DFT results

Compound	Symmetry	Case	Functional	Remark	Result	experiment
La5Pb3Se	P63/mcm	-	HISS	-	density of states within about 0.4 eV of the Fermi level 0.509 states/eV per atom	-
Ti3WZn2	P4/mmm	substitutional Ga on the Zn site (Ga_Zn), 1 in 8	r2SCAN+rVV10	-	substitution energy -0.84 eV	-
alpha-Ti	P63/mmc	As substituting for Ti, 1 in 36	r2SCAN	-	density of states within about 0.4 eV of the Fermi level 1.124 states/eV per atom	-
BaMoO4	I41/amd	substitutional S on the O site (S_O), 1 in 32	HSE06	-	calculated widest gap near the Fermi level 4.301 eV; calculated gap between filled and empty levels 4.301 eV	undoped BaMoO4 (scheelite, I41/a): optical gap = 4.47 eV (powder, ball-milled 30 min at 850 rpm, crystallite size 27 nm, UV-Vis absorption)
Cd2Hg2SeTe3	Pm	substitutional Mn on the Cd site (Mn_Cd) (next to 1 Se and 3 Te), 1 in 8	r2SCAN+rVV10	doubtful: it includes the strain energy of another functional's geometry	substitution energy -0.17 eV	-
Ru4CuAl5	-	(110)-oriented slab, about 9 Å thick ({310} on the underlying cubic axes), with Ir for the outermost Ru	LDA	-	work function 4.73 eV	-
Pd3PtSn8	Pm-3m	-	PET-MAD-S 1.6 (machine-learned potential)	-	bulk modulus 81 GPa	-
LuPtSn	P-62m	(10-10) surface, 19.1 Å film	PBEsol	-	surface energy 1.49 J/m2	-